Computed values

Compound & Space group & Theory & Result \\
\hline
CuCr2PuO8 & Cmmm & r2SCAN+U & maximum ρλ over the transport axes 79.3 ×10⁻¹⁶ Ω m²; charge-current spin polarization P$_j$ 100 % \\
orthorhombic Au$_2$Pt$_4$Pd & Cmmm, no. 65 & r2SCAN & maximum ρλ over the transport axes 16.3 ×10⁻¹⁶ Ω m² \\
tetragonal Pt$_2$RhTi$_5$ & P$\bar{4}$m2, no. 115 & r2SCAN & maximum ρλ over the transport axes 25.6 ×10⁻¹⁶ Ω m² \\
tetragonal CuCoSc$_2$ & P4/mmm, no. 123 & r2SCAN & maximum ρλ over the transport axes 10.8 ×10⁻¹⁶ Ω m²; charge-current spin polarization P$_j$ 52 % \\
monoclinic Zn$_4$Ag$_2$Y$_3$ & C2/m, no. 12 & r2SCAN & maximum ρλ over the transport axes 13.8 ×10⁻¹⁶ Ω m² \\
triclinic AlCr$_8$Zr$_3$ & P1, no. 1 & r2SCAN & maximum ρλ over the transport axes 65.0 ×10⁻¹⁶ Ω m² \\
orthorhombic Co$_3$Fe$_3$Ge$_2$ & Pmmm, no. 47 & r2SCAN & maximum ρλ over the transport axes 19.7 ×10⁻¹⁶ Ω m²; charge-current spin polarization P$_j$ 83 % \\
orthorhombic HgMg$_2$ & Pnma, no. 62 & r2SCAN & maximum ρλ over the transport axes 13.0 ×10⁻¹⁶ Ω m² \\
tetragonal Ir$_2$CeB$_2$C & I4/mmm, no. 139 & r2SCAN & maximum ρλ over the transport axes 46.7 ×10⁻¹⁶ Ω m² \\
orthorhombic Pd$_2$Y$_3$La & Pmc2$_1$, no. 26 & r2SCAN & maximum ρλ over the transport axes 34.9 ×10⁻¹⁶ Ω m² \\
tetragonal Al$_8$V$_4$Sc & I4/mmm, no. 139 & r2SCAN & maximum ρλ over the transport axes 97.9 ×10⁻¹⁶ Ω m² \\
Y2Rh12Sb7 & P-3 & r2SCAN & maximum ρλ over the transport axes 31.8 ×10⁻¹⁶ Ω m² \\
GdRuSi & P4/nmm & r2SCAN & maximum ρλ over the transport axes 24.0 ×10⁻¹⁶ Ω m²; charge-current spin polarization P$_j$ 55 % \\
tetragonal AlNiGe & P4/nmm, no. 129 & r2SCAN & maximum ρλ over the transport axes 19.4 ×10⁻¹⁶ Ω m² \\
CsBiN & C2/m & r2SCAN+rVV10 & maximum ρλ over the transport axes 145 ×10⁻¹⁶ Ω m² \\
Ti2AgAl & P4/mmm & r2SCAN & maximum ρλ over the transport axes 37.2 ×10⁻¹⁶ Ω m² \\
tetragonal Ga$_5$RhLa & P4/mmm, no. 123 & r2SCAN & maximum ρλ over the transport axes 23.5 ×10⁻¹⁶ Ω m² \\
Pd4Ga3Si & R3 & r2SCAN & maximum ρλ over the transport axes 19.0 ×10⁻¹⁶ Ω m² \\
Sc6CoIr5 & Cmmm & r2SCAN & maximum ρλ over the transport axes 28.9 ×10⁻¹⁶ Ω m²; charge-current spin polarization P$_j$ 2 % \\
rhombohedral Sc$_8$C$_3$O$_4$N & R$\bar{3}$m, no. 166 & r2SCAN & maximum ρλ over the transport axes 28.3 ×10⁻¹⁶ Ω m² \\
orthorhombic NiAgF$_4$ & Cmmm, no. 65 & r2SCAN+U & maximum ρλ over the transport axes 107 ×10⁻¹⁶ Ω m²; charge-current spin polarization P$_j$ 100 % \\
hexagonal Zr$_5$Sb$_3$P & P6$_3$/mcm, no. 193 & r2SCAN & maximum ρλ over the transport axes 23.8 ×10⁻¹⁶ Ω m² \\
Ba2Ga7Ge & P-4m2 & r2SCAN & maximum ρλ over the transport axes 84.6 ×10⁻¹⁶ Ω m² \\
Ba2Pt3SbO12 & R-3m & r2SCAN & maximum ρλ over the transport axes 73.9 ×10⁻¹⁶ Ω m²; charge-current spin polarization P$_j$ -100 % \\
tetragonal Au$_5$AgPd$_2$Ca$_2$ & P4/mbm, no. 127 & r2SCAN & maximum ρλ over the transport axes 22.9 ×10⁻¹⁶ Ω m² \\
monoclinic Al$_5$Co$_2$Zr$_4$ & P2/m, no. 10 & r2SCAN & maximum ρλ over the transport axes 42.6 ×10⁻¹⁶ Ω m² \\
tetragonal ordered Ba$_{0.2}$Sr$_{0.8}$Mg & P4/mmm, no. 123 & r2SCAN & maximum ρλ over the transport axes 28.3 ×10⁻¹⁶ Ω m² \\
tetragonal PtTiHf$_2$N & P4/mmm, no. 123 & r2SCAN & maximum ρλ over the transport axes 25.5 ×10⁻¹⁶ Ω m² \\
ZrCr3Ge2 & P63/mmc & r2SCAN & maximum ρλ over the transport axes 39.3 ×10⁻¹⁶ Ω m²; charge-current spin polarization P$_j$ -99 % \\
monoclinic Zr$_4$CSe$_5$ & C2/m, no. 12 & r2SCAN & maximum ρλ over the transport axes 73.5 ×10⁻¹⁶ Ω m² \\
tetragonal Ir$_6$RuV & P4/mmm, no. 123 & r2SCAN & maximum ρλ over the transport axes 7.00 ×10⁻¹⁶ Ω m² \\
monoclinic Ir$_2$FeGe$_4$ & C2/m, no. 12 & r2SCAN & maximum ρλ over the transport axes 57.3 ×10⁻¹⁶ Ω m² \\